## KTlAl2F8 in Cmmm, (001)-plane biaxial strain: -1%
PET-OMat-S (machine-learned potential) results
strain-induced change in total energy: 1.015 meV/atom
direction-averaged in-plane stress σip (positive for tension): -1.176 GPa

## C, sheet, +1% biaxial strain in its plane
CHGNet 0.3.0 (machine-learned potential) results
strain-induced change in total energy: 4.858 meV/atom
mean normal membrane stress (tension positive): 3.414 N/m

## tetragonal strontium bismuth tantalate, (001)-plane biaxial strain: -1%
PET-OMAD-S (machine-learned potential) results
strain-induced change in total energy: 2.883 meV/atom
direction-averaged in-plane stress σip (positive for tension): -3.559 GPa

## TaNbN2 in P-6m2, +3% biaxial strain in the (0001) plane, other dimensions held
PET-MAD-S 1.6 (machine-learned potential) results
strain-induced change in total energy: 37.32 meV/atom
direction-averaged in-plane stress σip (positive for tension): 18.21 GPa

## Sn2Ge5Si5 in P1, [010]–[001] shear strain: +0.75%
GFN1-xTB (tight binding) results
strain-induced change in total energy: 0.108 meV/atom
shear stress: 0.188 GPa

## Mo3SnS4Se4 in Pmm2, (010)-plane biaxial strain: -1.5%
PBE+D3(BJ) results
remark: doubtful
strain-induced change in total energy: 4.997 meV/atom

## ordered AlP0.25As0.75 in R3m, (0001)-plane biaxial strain: +1.5%
PET-MAD-S 1.6 (machine-learned potential) results
strain-induced change in total energy: 5.135 meV/atom
direction-averaged in-plane stress σip (positive for tension): 2.350 GPa

## InAl3C3 in P-6m2, +1.5% uniaxial strain along [1-100]
MACE-MPA-0 (machine-learned potential) results
strain-induced change in total energy: 1.691 meV/atom
uniaxial tensile stress (negative in compression): 2.647 GPa

## InPb4Te5 in I4/mmm, -3% [100] uniaxial strain, lateral dimensions fixed
DFT-r2SCAN results
strain-induced change in total energy: 7.484 meV/atom
uniaxial tensile stress (negative in compression): -2.441 GPa

## tetragonal SrZrO3 in I4/mcm, -1.2% biaxial strain in the (001) plane
rigid-ion Morse (force field) results
strain-induced change in total energy: 4.423 meV/atom
direction-averaged in-plane stress σip (positive for tension): -4.282 GPa

## zincblende indium arsenide in F-43m, (001)-plane biaxial strain: -2%
revPBE+D3(BJ) results
strain-induced change in total energy: 5.081 meV/atom
direction-averaged in-plane stress σip (positive for tension): -1.486 GPa

## Y2Sc3N5 in C2/m, biaxially strained by +1.5% in the (001) plane, cell otherwise fixed
DFT-PBE results
strain-induced change in total energy: 7.114 meV/atom
direction-averaged in-plane stress σip (positive for tension): 6.205 GPa

## SnSi5Ge6 in P3m1, (0001)-plane biaxial strain: -1.5%
DFT-PBEsol results
strain-induced change in total energy: 4.889 meV/atom
direction-averaged in-plane stress σip (positive for tension): -2.435 GPa

## C15 ZrFe2, -2.25% [110] uniaxial strain, lateral dimensions fixed
DFT-PBEsol results
remark: doubtful
strain-induced change in total energy: 7.077 meV/atom

## rocksalt hafnium carbide in Fm-3m, (001)-plane biaxial strain: -1%
PET-OMAD-S (machine-learned potential) results
strain-induced change in total energy: 4.474 meV/atom
direction-averaged in-plane stress σip (positive for tension): -5.985 GPa

## 3C-silicon carbide in F-43m, (001)-plane biaxial strain: -1%
MS2 results
strain-induced change in total energy: 3.634 meV/atom
direction-averaged in-plane stress σip (positive for tension): -4.722 GPa

## NaMg14Nb in P-6m2, +3% biaxial strain in the (11-20) plane, other dimensions held
DFT-PBEsol results
remark: doubtful
strain-induced change in total energy: 10.11 meV/atom

## Cd3SeTe2 in P3m1, under uniaxial strain of +1% in the [0001] direction
DFT-PBEsol results
strain-induced change in total energy: 0.530 meV/atom
uniaxial tensile stress (negative in compression): 0.545 GPa

## La2ZnTiO6 in R-3, -2% biaxial strain in the (0001) plane
CHGNet 0.3.0 (machine-learned potential) results
strain-induced change in total energy: 8.001 meV/atom
direction-averaged in-plane stress σip (positive for tension): -5.185 GPa

## NbVN2 in Pmm2, (001)-plane biaxial strain: +1.6%
SevenNet-l3i5 (machine-learned potential) results
strain-induced change in total energy: 8.304 meV/atom
direction-averaged in-plane stress σip (positive for tension): 8.053 GPa

## GeSi2O6 in C222, under uniaxial strain of +1.6% in the [100] direction
rigid-ion Morse (force field) results
strain-induced change in total energy: 1.406 meV/atom
uniaxial tensile stress (negative in compression): 1.906 GPa

## TaWCo6 in P-6m2, biaxially strained by -3.6% in the (11-20) plane, cell otherwise fixed
EAM (force field) results
strain-induced change in total energy: 48.25 meV/atom
direction-averaged in-plane stress σip (positive for tension): -20.14 GPa

## MgCdZnO3 in P3m1, under uniaxial strain of +3% in the [0001] direction
revPBE+D3 results
strain-induced change in total energy: 5.962 meV/atom
uniaxial tensile stress (negative in compression): 4.840 GPa

## ordered Hg0.5Zn0.5S in P3m1, (10-10)-plane biaxial strain: -1%
Stillinger-Weber (force field) results
strain-induced change in total energy: 1.847 meV/atom
direction-averaged in-plane stress σip (positive for tension): -1.342 GPa

## Bi2RuFeO6 in R3, (0001)-plane biaxial strain: +3%
TPSS results
remark: doubtful: it includes the strain energy of another functional's geometry
strain-induced change in total energy: 7.231 meV/atom

## Ru2Co2Zn2SiGe in P-4m2, [100]–[001] shear strain: +4.5%
DFT-PBEsol results
strain-induced change in total energy: 7.223 meV/atom
shear stress: 4.327 GPa

## GaAl2AsSb2 in P3m1, (11-20)-plane biaxial strain: +1%
DFT-PBE results
strain-induced change in total energy: 1.801 meV/atom
direction-averaged in-plane stress σip (positive for tension): 1.045 GPa

## ilmenite sodium bismuthate, [11-20]–[1-100] shear strain: +3.6%
PBE+D3 results
strain-induced change in total energy: 2.144 meV/atom
shear stress: 1.300 GPa

## ordered ZrSi0.5Ge0.5 in Pmn21, (001)-plane biaxial strain: -2%
PET-OMat-S (machine-learned potential) results
strain-induced change in total energy: 12.67 meV/atom
direction-averaged in-plane stress σip (positive for tension): -5.729 GPa

## gallium phosphate in I-4, under uniaxial strain of +2.4% in the [110] direction
DFT-PBEsol results
strain-induced change in total energy: 0.612 meV/atom
uniaxial tensile stress (negative in compression): 0.806 GPa

## NbRh in Pmma, under uniaxial strain of -2% in the [010] direction
DFT-r2SCAN results
remark: doubtful
strain-induced change in total energy: 6.897 meV/atom

## MnFe2PdNi2 in Cm, (001)-plane biaxial strain: +2.4%
SevenNet-l3i5 (machine-learned potential) results
strain-induced change in total energy: 8.180 meV/atom
direction-averaged in-plane stress σip (positive for tension): 4.061 GPa